First-principles data

Q: What does a collision-limit estimate on ωB97M(2)//PBE0-D3(BJ) give for the gas-phase reaction TaMe4 → TaMe3 + Me (remark: not checked against measurements; a ground state's spin is unsure)?
A: The common logarithm of an upper bound on the high-pressure-limit rate constant in s⁻¹ at 200 °C is -15.3, the common logarithm of an upper bound on the high-pressure-limit rate constant in s⁻¹ at 300 °C is -9.5 and the common logarithm of an upper bound on the high-pressure-limit rate constant in s⁻¹ at 400 °C is -5.4.

Q: What does ωB97M-V//r2SCAN+rVV10 give for the etch step CH3Cl(g) → CH3 (on 1 O and 1 Sr) + Cl (on 2 Sr) (CH3Cl breaking its C-Cl bond) on bare tetragonal SrTiO3(001), SrO-ended (1.21 nm² cell) (remark: not checked against measurements)?
A: The activation energy from the adsorbed state is 1.35 eV, the transition-state energy relative to the separated reactants is 0.89 eV and the activation barrier in the reverse direction is 2.83 eV.

Q: What does LAK on r2SCAN geometries give for an O atom (bonded to 2 In and 1 Zn; 3.61 Å from the defect) at interstitial H (charge +1; as a hydroxyl; nearest metals Ga at 2.3 Å, Zn at 2.6 Å, In at 2.8 Å, In at 2.9 Å and In at 3.0 Å) in amorphous InGaZnO4 (remark: such values missed their lab check; a learned potential made the glass; includes a lasting rearrangement of the glass)?
A: The ¹⁷O quadrupolar coupling constant C_Q is 3.67 MHz.

Q: What does rev-vdW-DF2 with HSE06 band edges give for a chromium substitutional on silicon in zinc-blende Ge0.5Si0.5 (No. 216) (each chemical potential set to the energy per atom of the pure element) (remark: not checked against measurements)?
A: The formation energy (EF = Eg/2) is 2.13 eV and the q minimizing the formation energy E_f(q) at EF = Eg/2 above the VBM is 0.00 e.

Task: estimate the r2SCAN result for interstitial hydrogen diffusion in zircon-type hafnium silicate (path: the lowest for long-range travel along one line, charge +1) (remark: not checked against measurements).
Answer: activation energy for migration under hydrostatic strain, volume change -1.5% 0.370 eV, activation energy for migration under hydrostatic strain, volume change +1.5% 0.377 eV, migration barrier Em (ε_biaxial = -2%, (001) plane) 0.342 eV, migration barrier Em (ε_biaxial = +2%, (001) plane) 0.409 eV, migration energy at -1% strain under uniaxial stress along [100], most favorable orientation 0.396 eV and migration energy at +1% strain under uniaxial stress along [100], most favorable orientation 0.413 eV

Q: What does CCSD(T)//ωB97X-D3(BJ) give for the gas-phase dissociation iBu → Me2C=CH2 + H (parent molecule: isobutyl radical) (remark: not checked against measurements)?
A: The D_0 is 1.26 eV.

Q: What does transition-state theory on optB88-vdW//r2SCAN+rVV10 give for (cyclopentadienyl)tris(dimethylamido)hafnium adsorbed on a full inhibitor layer of hexafluoroacetylacetone (enol) (bound by Hhfac + NH2* → C5HO2F6* + NH3; 1.7 per nm²), less one molecule per cell, on a-Si3N4 surface bearing 4.3 NH2 groups and 4.3 NH groups per nm² (1.16 nm² supercell, gas pressure 10 Pa) (remark: not checked against measurements; one patch of a glass that a learned potential made; the slab has a lower form; with estimated vibrations)?
A: The log₁₀ of the equilibrium fractional surface coverage of the undissociated molecule at 250 °C, reactions excluded is -2.7.

Q: What does harmonic transition-state theory on rev-vdW-DF2 give for the reaction AlH(N(CH3)3)* → Al(N(CH3)3)* + H* on Ni(111) (remark: this method missed its lab check on barriers)?
A: The log₁₀(k_−1/s⁻¹), reverse step, per site with θ = 1 for each reacting adsorbate, T = 300 °C is 10.8.